Calculated properties

With DFT-HSE06, we obtain for Ca2MgTe3 (P-3m1, No. 164) a calculated smallest direct gap of 3.193 eV.
With SevenNet-0 (machine-learned potential), we obtain for Zn5S2SeTe2 (Cm) (+2% biaxial strain in the (001) plane) an energy relative to the unstrained cell of 4.010 meV/atom and a mean in-plane stress, positive in tension of 1.304 GPa.
Calculations on SrCaPt3Zn (R3m, No. 160) with DFT-PBEsol yield a density of states within about 0.4 eV of the Fermi level of 0.352 states/eV per atom, a highest zone-centre vibration of the computed cell of 228.4 cm⁻¹ and an energy of mixing from Ca2Pt3Zn and Sr2Pt3Zn in the R-3m structure of 7.106 meV/atom.
Calculations on CoNiAg (Imm2, No. 44) (on the lattice of CoNiCu) with PBEsol+DMFT yield a largest lasting moment of a d shell in the paramagnet of 1.143 μB, a largest instantaneous moment of a d shell of 1.661 μB and a mass enhancement of the quasiparticles of 2.768.
Calculations on HfAgNiAl (P63mc, No. 186) with DFT-HSE06 yield a volume of 16 Å³/atom.
With DFT-r2SCAN, we obtain for PtSn (P213, No. 198) a density of 12.94 g/cm³, a mean distance to the nearest neighbour of 2.731 Å, a lattice constant a of 5.441 Å and a mean distance from the Pt site to its 13 nearest neighbours of 3.237 Å. In experiments on PtSn (niggliite, nickeline group, P63/mmc), the density is 13.18 g/cm³.
Calculations on Ta5Pd2 (I4/mmm, No. 139) (+2.4% biaxial strain in the (001) plane, other dimensions held) with DFT-PBEsol yield a lowest optical phonon at the zone centre (negative if imaginary) of 62.18 cm⁻¹.
Calculations on Na2PdO2 (Cmc21, No. 36) with DFT (LDA) yield a calculated smallest direct gap of 1.818 eV.
Calculations on HfSn2S4Se2 (P-3m1, No. 164) with BEEF-vdW yield a volume of 26 Å³/atom.
Calculations on Cs2PbBr4 (C2/m, No. 12) with PET-OMat-S (machine-learned potential) yield a lowest optical phonon at the zone centre (negative if imaginary) of 31.56 cm⁻¹.
Calculations on MgLaPd2Ge (I-4m2, No. 119) with TM yield a volume of 20 Å³/atom.
Calculations on Cl (R-3m, No. 166) with HSE06+D3 (remark: doubtful: two programs disagree under rVV10) yield a density of 1.732 g/cm³. As measured, Cl2 (solid, Cmce) has a density of 2.09 g/cm³ (113 K, macroscopic).
With HSE06+D3(BJ), we obtain for BaGa2H6 (R3m) a calculated smallest direct gap of 3.384 eV.
With mBEEF, we obtain for ordered PbS0.4Se0.6 (I4/mmm, No. 139) (+3% biaxial strain in the (001) plane) an energy relative to the unstrained cell of 17.73 meV/atom and a mean in-plane stress, positive in tension of 3.187 GPa.
With DFT-HSE06, we obtain for CaZnAg4 (F-43m, No. 216) (on the lattice of CaMgAg4) a density of states within about 0.2 eV of the Fermi level of 0.452 states/eV per atom.
Calculations on Cs2SnH6 (P-3m1) with MACE-MPA-0 (machine-learned potential) yield a lowest optical phonon at the zone centre (negative if imaginary) of 42.50 cm⁻¹.
With DFT-PBEsol, we obtain for MoFe5 (C2/m, No. 12) (on the lattice of MoCr5) a mean distance to the nearest neighbour of 2.466 Å and a mean distance from the Fe site to its first shell of neighbours of 2.633 Å.
With DFT-r2SCAN, we obtain for W2RuAl3 (P63/mmc, No. 194) a resistivity from phonons at 300 K (in the basal plane) of 44.65 μΩ cm, a resistivity from phonons at 300 K (along c) of 25.12 μΩ cm, an electron-phonon coupling constant λ of 0.305 and an electrons' mean free path at 300 K of 5.671 nm.
Calculations on RbNaZnO2 (I4mm, No. 107) with DFT-PBEsol yield a mean electron mass of 0.52 m_e.
Calculations on MgSnN2 (I-42d, No. 122) (-1% uniaxial strain along [100]) with PBEsol on HSE06 bands with spin–orbit coupling yield an electron mobility at 300 K (mean over directions) of 1007 cm²/(V s), an electron mobility at 300 K (along the stress) of 1011 cm²/(V s) and an electron mobility at 300 K (across the stress, on average) of 1005 cm²/(V s).
Calculations on Ba3MgO (Pm-3m, No. 221) with SevenNet-l3i5 (machine-learned potential) yield a volume of 38 Å³/atom.
With DFT-HSE06, we obtain for LaTeF (C2/m, No. 12) a volume of 29 Å³/atom.
With DFT-r2SCAN, we obtain for Ga2Si2O7 (Fd-3m, No. 227) (remark: without LO-TO splitting) a top optical phonon of 955 cm-1.
With DFT (LDA), we obtain for InAsO4 (I41/amd, No. 141) a hole mass (harmonic mean over directions) of 2.861 m_e.